Simulation summary

According to HSE, the cadmium vanadium oxide CdVO3 (Cmcm) has a computed Eg (direct) of 3.34 eV.
At the r²SCAN level, the beryllium molybdenum nitride BeMoN2 (R3m) shows a cell volume per atom of 8.8 Å^3/atom.